Simulation summary

HSE06-D3(BJ)//r2SCAN+rVV10 predicts that the etch step (*C)3SiF + HF(g) + H2O(g) → (*C)2SiF2 + *CH + H2O(g) (HF breaking the Si-C back bond, with H2O as the proton's relay) on 4H-SiC(0001) with a single hydrogen atom chemisorbed on each first-layer Si atom (periodic slab with a lateral area of 0.98 nm²) (remark: r2SCAN+rVV10 missed its lab check on barriers; on the hexagonally stacked one of this polytype's two terraces; the saddle covers only part of the step) has an activation energy E$_a$ with respect to the adsorbed reactant state of 3.21 eV, a transition-state energy minus the sum of the isolated reactant energies of 2.46 eV, a backward barrier from the surface-bound products of 1.71 eV and an overall activation barrier including desorption (largest uphill energy difference from any state to a later one) of 3.22 eV.

rev-vdW-DF2//r2SCAN+rVV10 predicts that the reaction O-HfCl3* + NH3 → O-HfCl2(NH2)* + HCl (co-reactant's ligand exchange; following O-H* + HfCl4 → O-HfCl3* + HCl; the grafted Hf is bonded to one O and one OH of the surface) on alpha-cristobalite SiO$_2$ (101) surface, single silanol coverage 4.9 /nm² (1.63 nm² slab cell) (remark: r2SCAN+rVV10 missed its lab check on barriers; the saddle may be that of another motion) has an energy barrier measured from the adsorbed state of 1.77 eV, a ΔE‡ measured from the infinitely separated reactants of 0.63 eV, a backward barrier from the adsorbed products of 0.11 eV and an overall barrier height, largest energy difference between any state and a later, higher one, counting desorption of 1.99 eV.

r2SCAN+rVV10 predicts that the reaction Ru(EtCp)2 → Ru(EtCp)* + EtCp* (Ru(EtCp)2 = bis(ethylcyclopentadienyl)ruthenium) on bare cobalt(0001) (lateral cell area: 0.84 nm²) (remark: this method missed its lab check on barriers; a higher saddle may lie on the way; a lower, reacted state exists; crowded by its periodic images) has a reaction barrier from the adsorbed state of 0.69 eV.

ωB97M-V//r2SCAN+rVV10 gives the etch step (*Si)SiCl3 + HF(g) → *SiH + SiCl3F(g) (HF breaking the last Si-Si back bond) on Si(111), with one H on each top Si atom (1.15 nm² cell) (remark: r2SCAN+rVV10 missed its lab check on barriers) an energy barrier from the adsorbed state of 2.07 eV, a relative energy of the transition state, with the separated reactants as zero of 1.89 eV and a backward barrier from the adsorbed product state of 3.02 eV.

r2SCAN+rVV10 predicts that the reaction Si(nPr)Cl3 → Si(nPr)Cl2* + Cl* (Si(nPr)Cl3 = trichloro(propyl)silane) on bare TiN(100) (1.16 nm² cell) (remark: this method missed its lab check on barriers) has a reaction barrier from the adsorbed state of 0.16 eV and a transition-state level, with the zero of energy at the separated reactants of -1.75 eV.

rev-vdW-DF2//r2SCAN+rVV10 predicts that the ligand transfer F* + BCl3 → Cl* + BFCl2, which hands Cl to a top Sn atom (originally bonded to 5 O and 1 F) on SnO$_2$(110) (rutile, fluorinated, F coverage 9.3 nm⁻²) (lateral cell area of 1.29 nm²) (remark: r2SCAN+rVV10 missed its lab check on barriers; its electronic state is in doubt; sensitive to the slab's thickness) has an energy barrier from the adsorbed state of 0.53 eV, a relative energy of the transition state, with the separated reactants as zero of 0.22 eV, a backward barrier from the adsorbed product state of 1.26 eV and a maximum energy climb along the path through desorption, from any state to a later one of 0.53 eV.

rev-vdW-DF2//r2SCAN+rVV10 gives the reaction PH3(g) → PH2* + H* (dissociative adsorption) at the two atoms of one dimer (bare Si and bare Si) on clean Si$_{0.5}$Ge$_{0.5}$(001)-(2×1) strained to Si (−2.0%) (2.36 nm² slab cell) (remark: r2SCAN+rVV10 missed its lab check on barriers; one random arrangement of the alloy) an energy barrier measured from the adsorbed state of 0.87 eV, a ΔE‡ measured from the infinitely separated reactants of -0.31 eV and a reverse barrier height E$_b$,rev of 1.70 eV.

PBE0-D3(BJ) on r2SCAN+rVV10 geometries predicts that the reaction Si-O + NH3 → Si-NH2 + H-O of one molecule with one Si-O bond in amorphous fluorinated silicon oxide (SiOF) with 7 at.% fluorine (simulation cell Si$_{36}$F$_8$O$_{68}$) (one bond picked for low TS energy, r = 1.61 Å, attacked Si coordination: 1 F + 3 O, leaving O coordination: 2 Si, angle at leaving atom: 135°) (remark: barely checked against measurements; the glass is a bond-switching model; other bonds change too; probably about 0.2 eV too low, to judge by coupled cluster on molecules; includes the molecule's move from another atom, where it may react more easily) has an E$_{act}$ with respect to the molecule's most favorable state next to the bond of 1.13 eV.

r2SCAN+rVV10 gives the reaction C2H5* + H* → C2H6(g) (recombinative desorption) at the two atoms of one dimer (In-C2H5 and P-H) on otherwise bare InP(001)-(2×4) with surface heterodimers (2.77 nm² slab cell) (remark: this method missed its lab check on barriers; a higher saddle may lie on the way; the surface rearranged as it relaxed) a forward reaction barrier, E$_a$,fwd of 1.49 eV and a backward barrier from the adsorbed products of 1.80 eV.

r2SCAN+rVV10 predicts that the reaction Mg(C5H5)2(g) → MgC5H5* + C5H5* (dissociative adsorption; MgC5H5 goes to the As atom and C5H5 to the Al atom) at two bonded surface atoms (bare Al and bare As) on AlAs(110) clean surface (1.36 nm² slab cell) (remark: this method missed its lab check on barriers; the saddle covers only part of the step) has an energy barrier measured from the adsorbed state of 0.12 eV and a ΔE‡ measured from the infinitely separated reactants of -0.95 eV.

HSE06-D3(BJ)//r2SCAN+rVV10 with a CCSD(T) cluster correction predicts that the etch step (*N)2(*NH)SiF + H2O(g) → (*N)2SiF(OH)···*NH2 (H2O adding across the Si-N back bond (to *NH); biaxially strained by +4%) on β-Si$_3$N$_4$(0001) with surface group densities of 6.0 nm⁻² for NH$_2$ and 6.0 nm⁻² for NH (periodic slab with a lateral area of 1.62 nm²) (remark: r2SCAN+rVV10 missed its lab check on barriers) has an activation energy E$_a$ with respect to the adsorbed reactant state of 1.70 eV, a transition-state energy minus the sum of the isolated reactant energies of 1.31 eV and a back-reaction barrier of 0.73 eV.

rev-vdW-DF2//r2SCAN+rVV10 predicts that the reaction O-H* + SiMe3(NMe2) → O-SiMe3* + HNMe2 (first ligand exchange) on hydroxylated α-Al2O3(0001), with 5.1 terminal OH and 5.1 bridging OH per nm² (1.37 nm² slab cell) (remark: r2SCAN+rVV10 missed its lab check on barriers) has an energy barrier measured from the adsorbed state of 0.74 eV, a ΔE‡ measured from the infinitely separated reactants of 0.09 eV and a backward barrier from the adsorbed products of 1.27 eV.

rev-vdW-DF2//r2SCAN+rVV10 gives the reaction EtOH → C2H5O* + H* (by C-H scission, with further changes of bonds; EtOH = ethanol) on bare (001) face of TiSi$_2$ in the C54 structure (Strukturbericht notation) (lateral cell area: 1.57 nm²) (remark: r2SCAN+rVV10 missed its lab check on barriers; the slab has a lower form) a reaction barrier from the adsorbed state of 1.27 eV and a transition-state level, with the zero of energy at the separated reactants of 0.12 eV.

r2SCAN+rVV10 predicts that the reaction Si-O + H2O → Si-OH + H-O of one molecule with one Si-O bond in amorphous Na2Si2O5 (at one 1.57 Å bond picked for a low transition state, with the attacked Si bonded to 4 O, and the leaving O to 1 Si and 3 Na at angles of 92°, 100° and 147° to the bond) (remark: barely checked against measurements; a learned potential made the glass; other bonds change too; probably about 0.2 eV too low, to judge by coupled cluster on molecules; the search is unsure in glasses with a metal; includes the molecule's move from another atom, where it may react more easily; the attacked bond doesn't fully break) has an E$_{act}$ with respect to the molecule's most favorable state next to the bond of 0.71 eV.

rev-vdW-DF2//r2SCAN+rVV10 predicts that the reaction AlMe2(OiPr) → AlMe(OiPr)* + Me* (AlMe2(OiPr) = isopropoxodimethylaluminium) on bare tungsten(110) (lateral cell area: 1.13 nm²) (remark: r2SCAN+rVV10 missed its lab check on barriers; an unconfirmed saddle) has a reaction barrier from the adsorbed state of 0.03 eV and a transition-state level, with the zero of energy at the separated reactants of -2.55 eV.

RPBE//r2SCAN+rVV10 gives the reaction O-H* + SnMe4 → O-SnMe3* + CH4 (first ligand exchange) on hydroxylated β-Ga2O3(010), with 5.8 terminal OH and 5.8 bridging OH per nm² (1.37 nm² cell) (remark: r2SCAN+rVV10 missed its lab check on barriers) an energy barrier measured from the adsorbed state of 1.40 eV, a ΔE‡ measured from the infinitely separated reactants of 1.97 eV, a backward barrier from the adsorbed products of 2.01 eV and an overall barrier height, largest energy difference between any state and a later, higher one, counting desorption of 1.97 eV.

r2SCAN+rVV10 predicts that the reaction Si-N + NH3 → Si-NH2 + H-N of one molecule with one Si-N bond in SiN:H (amorphous, H content 20 at.%, model Si$_{44}$N$_{62}$H$_{26}$) (bond with min. E$_{TS}$ among those tested) (remark: barely checked against measurements; the glass is a bond-switching model; probably about 0.2 eV too low, to judge by coupled cluster on molecules) has an E$_{act}$ with respect to the molecule's most favorable state next to the bond of 0.67 eV.

r2SCAN+rVV10 predicts that the reaction AsH2* → AsH* + H* (decomposition of an adsorbed fragment; the group's H moves to a surface As atom that is three or more bonds from its site, and its As atom bonds to a surface Ga atom that is two bonds from its site) at a threefold atom at the trench's edge and the dimer atom that it bears (Ga-AsH2 and As-H) on otherwise bare β2(2×4)-reconstructed GaAs(001) surface (2.55 nm² slab cell) (remark: this method missed its lab check on barriers) has a forward reaction barrier, E$_a$,fwd of 1.34 eV and a reverse barrier height E$_b$,rev of 0.79 eV.

ωB97M-V//r2SCAN+rVV10 predicts that the reaction PH3(g) → PH2* + H* (dissociative adsorption; PH2 goes to the Ga atom and H to the As atom) at two bonded surface atoms (bare Ga and bare As) on In$_{0.5}$Ga$_{0.5}$As(110) clean surface (1.46 nm² slab cell) (remark: r2SCAN+rVV10 missed its lab check on barriers; one random arrangement of the alloy) has an energy barrier measured from the adsorbed state of 1.64 eV, a ΔE‡ measured from the infinitely separated reactants of 0.92 eV and a reverse barrier height E$_b$,rev of 1.42 eV.

ωB97M-V//r2SCAN+rVV10 predicts that the reaction In(CH3)3(g) + H* → In(CH3)2* + CH4(g) (exchange with a surface group; the molecule's C atom bonds to the surface group's H atom, and the rest of the molecule stays on the surface) at a surface N adatom on N-adatom 2×2 surface of GaN(0001), covered with H (1.05 nm² slab cell) (remark: not checked against measurements) has an energy barrier measured from the adsorbed state of 1.54 eV, a ΔE‡ measured from the infinitely separated reactants of 0.62 eV, a backward barrier from the adsorbed products of 1.71 eV and an overall barrier height, largest energy difference between any state and a later, higher one, counting desorption of 1.54 eV.

optB88-vdW//r2SCAN+rVV10 predicts that the reaction Ge-H* + GeCl4 → Ge-Cl* + GeHCl3 on Ge(100)-(2×1) with H-Ge-Ge-H surface dimers (one H per dimer atom) (lateral cell area: 1.28 nm²) (remark: r2SCAN+rVV10 missed its lab check on barriers) has a reaction barrier from the adsorbed state of 0.94 eV and a transition-state level, with the zero of energy at the separated reactants of 0.48 eV.

RPBE//r2SCAN+rVV10 gives the reaction SiH2Cl2(g) → SiHCl2* + H* (dissociative adsorption) at the two atoms of one dimer (bare Si and bare Si) on clean Si0.25Ge0.75(001)-2×1, strained to the lattice of Si (−3.0%) (2.36 nm² cell) (remark: r2SCAN+rVV10 missed its lab check on barriers; one random arrangement of the alloy) an energy barrier measured from the adsorbed state of 0.29 eV, a ΔE‡ measured from the infinitely separated reactants of 0.45 eV, a reverse barrier height E$_b$,rev of 1.98 eV and an overall reaction barrier, maximum energy rise from any state to a subsequent state of 0.45 eV.

HSE06-D3(BJ)//r2SCAN+rVV10 gives the reaction C5H7O2* + H* → Hacac at a full inhibitor layer of acetylacetone (enol) (bound by Hacac + OH* → C5H7O2* + H2O; 2.8 per nm²) on Cu2O(100) with 5.6 bridging OH per nm² (a model of copper's native oxide) (1.43 nm² cell) (remark: r2SCAN+rVV10 missed its lab check on layers' densities and losses; the saddle may be that of another motion) an activation energy (E$_{act}$) of 2.37 eV.

rev-vdW-DF2//r2SCAN+rVV10 gives the etch step HF(g) → F (on 3 Cu) + H (on 3 Cu) (HF breaking its H-F bond) on adsorbate-free Cu(111) (lateral cell area of 0.88 nm²) (remark: not checked against measurements) an energy barrier from the adsorbed state of 0.88 eV, a relative energy of the transition state, with the separated reactants as zero of 0.74 eV and a transition-state energy relative to the final state, E$_{TS}$ − E$_{FS}$ of 1.01 eV.